First-principles data

| crystal | space group | functional | formation energy per atom [eV per atom] | measured |
|---|---|---|---|---|
| Al1 Cu1 Y1 | P-62m | DFT (r2SCAN) | -0.49 | - |
| Ba2 Bi1 Br1 | R-3m | r²SCAN+rVV10 | -1.70 | - |
| Ca7Mg5Te4O24 | R3 | DFT (r2SCAN) | -2.49 | - |
| ThGeTe | P4/nmm | DFT (r2SCAN) | -1.10 | - |
| Si1 Th2 | I4/m | DFT (r2SCAN) | -0.56 | - |
| As1 Fe2 Mn1 | Fm-3m | DFT (r2SCAN) | 0.09 | - |
| CsSbF4 | P21 | DFT (r2SCAN) | -2.72 | - |
| Ca2 Ga2 Zn1 | Cmcm | DFT (r2SCAN) | -0.48 | - |
| AsPS3 | P1 | r²SCAN+D4 | -0.17 | - |
| Ta2Nb3S2 | I4/mmm | DFT (r2SCAN) | -0.66 | - |
| Bi1 Th2 | I4/mcm | DFT (r2SCAN) | -0.46 | - |
| TiNb3O6 | R-3 | r²SCAN+U | -2.84 | - |
| rock salt InSe | Fm-3m | DFT (r2SCAN) | -0.55 | InSe (phase not stated): formation enthalpy -28 kcal/mol (298 K) |
| CdHfN2 | R-3m | DFT (r2SCAN) | -0.95 | - |
| Al2 B4 Mo1 Tc3 | Pmm2 | DFT (r2SCAN) | -0.31 | - |
| Ge3 S2 Se1 | Pnma | DFT (r2SCAN) | -0.24 | - |
| SrGa2O4 | P21 | DFT (r2SCAN) | -2.45 | - |
| Rb2AgBiCl6 | Fm-3m | r²SCAN+rVV10 | -1.58 | - |
| P2 Ru1 | Fm-3m | DFT (r2SCAN) | -0.20 | - |
| Br2 C1 Lu2 | R-3m | r²SCAN+rVV10 | -1.55 | - |
| Li2AgAl5 | P4/mmm | DFT (r2SCAN) | -0.07 | - |
| B1 Li1 Mg1 | F-43m | DFT-PBEsol | 0.56 | - |
| FeNi3H | Pm-3m | DFT (r2SCAN) | -0.06 | - |
| Si3Cl4F4 | Cc | r²SCAN+rVV10 | -2.17 | - |